Calculations on an O atom (bonded to 3 Ga; 3.80 Å from the defect) at interstitial H (charge -1; as a hydroxyl; nearest metals Ga at 2.4 Å, Ga at 2.5 Å, Ga at 2.7 Å, Ga at 2.9 Å and Ga at 3.2 Å) in Ga2O3 (amorphous) with DFT-r2SCAN (remark: such values missed their lab check; a learned potential made the glass; metals trap two of the electrons; includes a lasting rearrangement of the glass) yield a nuclear quadrupole coupling constant C_Q of ¹⁷O of 5.11 MHz and a η (EFG) of 0.31.
Calculations on an O atom (bonded to 2 In, 1 Ga and 1 Zn at 1.91 to 2.32 Å) in amorphous phase of In-Ga-Zn-O with 10:1:1 cation stoichiometry (defect-free, melt-quenched sample 7) with DFT-r2SCAN (remark: such values missed their lab check; a learned potential made the glass) yield a nuclear quadrupole coupling constant C_Q of ¹⁷O of -2.46 MHz and a η (EFG) of 0.62.
With DFT-r2SCAN, we obtain for an O atom (bonded to 1 In and 3 Ga at 1.93 to 2.26 Å) in amorphous In-Ga oxide (In:Ga = 1:5) (defect-free, quenched sample 4) (remark: such values missed their lab check; a learned potential made the glass) a nuclear quadrupole coupling constant C_Q of ¹⁷O of -1.48 MHz and a η (EFG) of 0.24.
With HSE06 on r²SCAN geometries, we obtain for an O atom (bonded to 1 In, 2 Ga and 1 Zn; 2.96 Å from the defect) at interstitial H (charge -1; as H on metal; nearest metals Zn at 1.6 Å, Ga at 1.7 Å, Zn at 3.0 Å, Ga at 3.2 Å and In at 3.3 Å) in amorphous InGaZnO4 (cooled at 3 K/ps) (remark: such values missed their lab check; a learned potential made the glass; usually not the lowest form at this charge) a nuclear quadrupole coupling constant C_Q of ¹⁷O of 2.83 MHz.
Calculations on an O atom (neighbours Ga at 1.92 Å (which has 4 O), In at 2.19 Å (6 O), In at 2.21 Å (5 O), In at 2.43 Å (6 O); 2.69 Å from the defect) at an O vacancy (charge +2; the missing O was bonded to 3 In and 1 Zn; nearest metals In at 2.2 Å, Zn at 2.4 Å, In at 2.4 Å, In at 2.5 Å and Zn at 2.8 Å) in amorphous phase of In-Ga-Zn-O with 2:1:3 cation stoichiometry with DFT-r2SCAN (remark: such values missed their lab check; a learned potential made the glass) yield a nuclear quadrupole coupling constant C_Q of ¹⁷O of -3.52 MHz and a η (EFG) of 0.74.
With HSE06 on r²SCAN geometries, we obtain for an O atom (bonded to 4 Zn; 3.32 Å from the defect) at an O vacancy (charge 0; the missing O was bonded to 1 In and 3 Zn; nearest metals In at 1.8 Å, Zn at 1.9 Å, Zn at 2.1 Å, Zn at 2.7 Å and Zn at 3.7 Å) in amorphous phase of In-Ga-Zn-O with 5:1:6 cation stoichiometry (remark: such values missed their lab check; a learned potential made the glass) a nuclear quadrupole coupling constant C_Q of ¹⁷O of 2.82 MHz.
Calculations on an O atom (bonded to 2 In and 2 Zn; 3.28 Å from the defect) at an O vacancy (charge 0; the missing O was bonded to 1 In, 1 Ga and 1 Zn; nearest metals Ga at 1.4 Å, Zn at 1.6 Å, In at 2.1 Å, Zn at 3.3 Å and Zn at 3.4 Å) in amorphous phase of In-Ga-Zn-O with 5:1:3 cation stoichiometry with HSE06 on r²SCAN geometries (remark: such values missed their lab check; a learned potential made the glass) yield a nuclear quadrupole coupling constant C_Q of ¹⁷O of -1.28 MHz.
With LAK on r²SCAN geometries, we obtain for an O atom (bonded to 1 In and 3 Ga; 2.74 Å from the defect) at an O vacancy holding one H (charge +1; as H on metal; the missing O was bonded to 2 In and 1 Ga; nearest metals Ga at 1.9 Å, In at 2.7 Å, Ga at 3.0 Å, Ga at 3.2 Å and In at 3.2 Å) in amorphous indium-gallium oxide (1:2 In:Ga) (remark: such values missed their lab check; a learned potential made the glass) a nuclear quadrupole coupling constant C_Q of ¹⁷O of 2.31 MHz.
Calculations on an O atom (bonded to 1 In, 1 Ga and 1 Zn at 1.80 to 2.15 Å) in amorphous In-Ga-Zn oxide (In:Ga:Zn = 4:1:1) (defect-free, quenched sample 6) with DFT-r2SCAN (remark: such values missed their lab check; a learned potential made the glass) yield a nuclear quadrupole coupling constant C_Q of ¹⁷O of 5.77 MHz and a η (EFG) of 0.37.
Calculations on an O atom (bonded to 2 In and 1 Ga; 2.63 Å from the defect) at an O vacancy holding two H (charge +2; as one H on metal and a hydroxyl; the missing O was bonded to 3 In and 1 Ga; nearest metals In at 2.1 Å, In at 2.2 Å, Ga at 2.4 Å, In at 2.4 Å and Ga at 3.7 Å) in amorphous phase of In-Ga-Zn-O with 3:2:1 cation stoichiometry with HSE06 on r²SCAN geometries (remark: such values missed their lab check; a learned potential made the glass) yield a nuclear quadrupole coupling constant C_Q of ¹⁷O of 5.31 MHz.
Calculations on an O atom (bonded to 1 In, 1 Ga and 2 Zn; 2.53 Å from the defect) at interstitial H (charge -1; as H on metal; nearest metals In at 1.8 Å, Zn at 1.9 Å, Ga at 2.7 Å, Zn at 2.8 Å and In at 3.6 Å) in amorphous In-Ga-Zn oxide (In:Ga:Zn = 2:1:2) with DFT-r2SCAN (remark: such values missed their lab check; a learned potential made the glass; usually not the lowest form at this charge; includes a lasting rearrangement of the glass) yield a nuclear quadrupole coupling constant C_Q of ¹⁷O of 2.26 MHz and a η (EFG) of 0.89.
With HSE06 on r²SCAN geometries, we obtain for an O atom (bonded to 4 In at 2.16 to 2.21 Å) in amorphous indium-gallium oxide (2:1 In:Ga) (defect-free, melt-quenched sample 8) (remark: such values missed their lab check; a learned potential made the glass) a nuclear quadrupole coupling constant C_Q of ¹⁷O of -2.05 MHz.
With HSE06 on r²SCAN geometries, we obtain for an O atom (bonded to 1 In, 2 Ga and 1 Zn at 1.89 to 2.20 Å) in amorphous phase of In-Ga-Zn-O with 1:4:1 cation stoichiometry (defect-free, melt-quenched sample 3) (remark: such values missed their lab check; a learned potential made the glass) a nuclear quadrupole coupling constant C_Q of ¹⁷O of 2.25 MHz.
With LAK on r²SCAN geometries, we obtain for an O atom (bonded to 1 In, 1 Ga and 2 Zn; 3.94 Å from the defect) at interstitial H (charge -1; as a hydroxyl; nearest metals Zn at 2.5 Å, Zn at 2.6 Å, Ga at 2.7 Å, In at 2.9 Å and Zn at 3.0 Å) in amorphous phase of In-Ga-Zn-O with 1:1:2 cation stoichiometry (remark: such values missed their lab check; a learned potential made the glass; metals trap two of the electrons, and in HSE06 such forms are almost never as stable as charge +1; includes a lasting rearrangement of the glass) a nuclear quadrupole coupling constant C_Q of ¹⁷O of 2.96 MHz.
Calculations on an O atom (bonded to 3 In and 1 Zn at 2.11 to 2.19 Å) in amorphous indium-zinc oxide (5:1 In:Zn) (defect-free, melt-quenched sample 6) with DFT-r2SCAN (remark: such values missed their lab check; a learned potential made the glass) yield a nuclear quadrupole coupling constant C_Q of ¹⁷O of 1.39 MHz and a η (EFG) of 0.79.
With DFT-r2SCAN, we obtain for an O atom (bonded to 3 Ga at 1.89 to 2.01 Å) in amorphous indium-gallium oxide (1:1 In:Ga) (defect-free, melt-quenched sample 5) (remark: such values missed their lab check; a learned potential made the glass) a nuclear quadrupole coupling constant C_Q of ¹⁷O of 4.59 MHz and a η (EFG) of 0.38.
Calculations on an O atom (bonded to 1 In, 2 Ga and 1 Zn; 2.68 Å from the defect) at interstitial H (charge -1; as a hydroxyl; nearest metals Ga at 2.4 Å, Zn at 2.5 Å, In at 2.6 Å, Zn at 2.8 Å and Zn at 2.8 Å) in amorphous In-Ga-Zn oxide (In:Ga:Zn = 1:3:2) with DFT-r2SCAN (remark: such values missed their lab check; a learned potential made the glass; metals trap two of the electrons, and in HSE06 such forms are almost never as stable as charge +1) yield a nuclear quadrupole coupling constant C_Q of ¹⁷O of -3.04 MHz and a η (EFG) of 0.61.
Calculations on an O atom (bonded to 1 Ga and 3 Zn; 2.83 Å from the defect) at an O vacancy (charge 0; the missing O was bonded to 2 Ga and 1 Zn; nearest metals Ga at 1.5 Å, Ga at 1.5 Å, Zn at 2.1 Å, Zn at 3.0 Å and Zn at 3.4 Å) in amorphous Ga-Zn oxide (Ga:Zn = 1:5) with HSE06 on r²SCAN geometries (remark: such values missed their lab check; a learned potential made the glass) yield a nuclear quadrupole coupling constant C_Q of ¹⁷O of -2.27 MHz.
With LAK on r²SCAN geometries, we obtain for an O atom (bonded to 1 In and 3 Zn; 3.06 Å from the defect) at an O vacancy (charge +2; the missing O was bonded to 2 In and 2 Zn; nearest metals In at 2.4 Å, Zn at 2.5 Å, Zn at 2.7 Å, In at 2.8 Å and Zn at 2.9 Å) in amorphous indium-zinc oxide (1:2 In:Zn) (remark: such values missed their lab check; a learned potential made the glass; includes a lasting rearrangement of the glass) a nuclear quadrupole coupling constant C_Q of ¹⁷O of -2.29 MHz.
Calculations on an O atom (bonded to 2 Ga and 1 Zn; 3.08 Å from the defect) at an O vacancy holding one H (charge -1; as H on metal; the missing O was bonded to 1 Ga and 2 Zn; nearest metals Zn at 1.5 Å, Ga at 1.6 Å, Zn at 1.9 Å, Ga at 3.2 Å and Zn at 3.2 Å) in amorphous Ga-Zn oxide (Ga:Zn = 1:2) with DFT-r2SCAN (remark: such values missed their lab check; a learned potential made the glass; metals trap two of the electrons, and in HSE06 such forms are almost never as stable as charge +1) yield a nuclear quadrupole coupling constant C_Q of ¹⁷O of 4.59 MHz and a η (EFG) of 0.58.
Calculations on an O atom (bonded to 1 In, 1 Ga and 2 Zn at 1.88 to 2.18 Å) in amorphous phase of In-Ga-Zn-O with 1:2:1 cation stoichiometry (defect-free, melt-quenched sample 7) with HSE06 on r²SCAN geometries (remark: such values missed their lab check; a learned potential made the glass) yield a nuclear quadrupole coupling constant C_Q of ¹⁷O of 2.73 MHz.
Calculations on an O atom (bonded to 4 Zn; 3.78 Å from the defect) at an O vacancy holding one H (charge +1; as H on metal; the missing O was bonded to 2 In and 2 Zn; nearest metals Zn at 1.9 Å, In at 2.2 Å, In at 2.4 Å, Zn at 2.7 Å and Zn at 3.6 Å) in amorphous indium-zinc oxide (1:5 In:Zn) with DFT-r2SCAN (remark: such values missed their lab check; a learned potential made the glass) yield a nuclear quadrupole coupling constant C_Q of ¹⁷O of 2.71 MHz and a η (EFG) of 0.18.
Calculations on an O atom (bonded to 2 In and 1 Ga; to 2 In, 1 Ga and 1 Zn without the defect; 2.84 Å from the defect) at an O vacancy holding one H (charge -1; as H on metal; the missing O was bonded to 2 In, 1 Ga and 1 Zn; nearest metals In at 1.7 Å, Zn at 2.2 Å, Ga at 2.3 Å, In at 3.1 Å and Ga at 3.4 Å) in amorphous phase of In-Ga-Zn-O with 2:3:1 cation stoichiometry with DFT-r2SCAN (remark: such values missed their lab check; a learned potential made the glass; it may ionize in a larger cell; metals trap two of the electrons, and in HSE06 such forms are almost never as stable as charge +1) yield a nuclear quadrupole coupling constant C_Q of ¹⁷O of 5.79 MHz and a η (EFG) of 0.24.
With HSE06 on r²SCAN geometries, we obtain for an O atom (neighbours Ga at 1.87 Å (which has 4 O), Ga at 2.12 Å (5 O), In at 2.16 Å (4 O), In at 2.38 Å (5 O); 2.46 Å from the defect) at interstitial H (charge -1; as H on metal; nearest metals In at 1.9 Å, In at 2.0 Å, Ga at 2.7 Å, In at 3.2 Å and In at 3.2 Å) in amorphous indium-gallium oxide (3:1 In:Ga) (remark: such values missed their lab check; a learned potential made the glass; usually not the lowest form at this charge; includes a lasting rearrangement of the glass; the sign means little, as η is near 1) a nuclear quadrupole coupling constant C_Q of ¹⁷O of 2.71 MHz and a η (EFG) of 0.89.
Calculations on an O atom (bonded to 1 Ga and 2 Zn; 3.66 Å from the defect) at an O vacancy holding one H (charge +1; as H on metal; the missing O was bonded to 1 Ga and 3 Zn; nearest metals Zn at 1.7 Å, Zn at 2.0 Å, Ga at 2.1 Å, Zn at 2.9 Å and Ga at 3.4 Å) in amorphous gallium-zinc oxide (1:1 Ga:Zn) with DFT-r2SCAN (remark: such values missed their lab check; a learned potential made the glass) yield a nuclear quadrupole coupling constant C_Q of ¹⁷O of 5.31 MHz and a η (EFG) of 0.19.
Calculations on an O atom (bonded to 2 Ga and 1 Zn; 3.25 Å from the defect) at an O vacancy (charge +2; the missing O was bonded to 3 Ga; nearest metals Ga at 2.2 Å, Ga at 2.3 Å, Ga at 2.4 Å, Ga at 2.9 Å and Ga at 3.3 Å) in amorphous gallium-zinc oxide (5:1 Ga:Zn) with DFT-r2SCAN (remark: such values missed their lab check; a learned potential made the glass) yield a nuclear quadrupole coupling constant C_Q of ¹⁷O of 5.35 MHz and a η (EFG) of 0.88.
With DFT-r2SCAN, we obtain for an O atom (bonded to 2 In and 2 Zn; 3.58 Å from the defect) at an O vacancy holding two H (charge +2; as one H on metal and a hydroxyl; the missing O was bonded to 3 In and 1 Zn; nearest metals Zn at 1.7 Å, In at 2.0 Å, In at 2.6 Å, In at 3.0 Å and In at 3.6 Å) in amorphous In-Zn oxide (In:Zn = 1:3) (remark: such values missed their lab check; a learned potential made the glass) a nuclear quadrupole coupling constant C_Q of ¹⁷O of -2.02 MHz and a η (EFG) of 0.89.
Calculations on an O atom (bonded to 3 In and 1 Zn at 2.03 to 2.34 Å) in amorphous indium-zinc oxide (2:1 In:Zn) (defect-free, melt-quenched sample 8) with HSE06 on r²SCAN geometries (remark: such values missed their lab check; a learned potential made the glass) yield a nuclear quadrupole coupling constant C_Q of ¹⁷O of 3.21 MHz.
Calculations on an O atom (bonded to 3 In; to 4 In without the defect; 1.90 Å from the defect) at interstitial H (charge -1; as a hydroxyl; nearest metals In at 2.4 Å, In at 2.7 Å, In at 2.7 Å, In at 3.0 Å and Ga at 3.2 Å) in amorphous In-Ga-Zn oxide (In:Ga:Zn = 3:1:1) with HSE06 on r²SCAN geometries (remark: such values missed their lab check; a learned potential made the glass; the structure isn't a minimum in HSE06; it may ionize in a larger cell; metals trap two of the electrons, and in HSE06 such forms are almost never as stable as charge +1) yield a nuclear quadrupole coupling constant C_Q of ¹⁷O of -1.41 MHz.
Calculations on an O atom (bonded to 3 In; 2.82 Å from the defect) at an O vacancy (charge 0; the missing O was bonded to 4 In; nearest metals In at 1.9 Å, In at 2.0 Å, In at 2.4 Å, In at 2.5 Å and In at 3.6 Å) in amorphous In2O3 with LAK on r²SCAN geometries (remark: such values missed their lab check; a learned potential made the glass; it may ionize in a larger cell) yield a nuclear quadrupole coupling constant C_Q of ¹⁷O of 4.34 MHz.
Calculations on an O atom (bonded to 4 In; 2.61 Å from the defect) at an O vacancy with one H 2.3 Å away (charge -1; as H on metal; the missing O was bonded to 3 In and 1 Ga; the metals nearest to the vacant site are Ga at 1.8 Å, In at 2.1 Å, In at 2.3 Å, In at 2.7 Å and Zn at 3.0 Å) in amorphous phase of In-Ga-Zn-O with 3:1:2 cation stoichiometry with HSE06 on r²SCAN geometries (remark: such values missed their lab check; a learned potential made the glass; the structure isn't a minimum in HSE06; it may ionize in a larger cell; metals trap two of the electrons, and in HSE06 such forms are almost never as stable as charge +1) yield a nuclear quadrupole coupling constant C_Q of ¹⁷O of 1.39 MHz.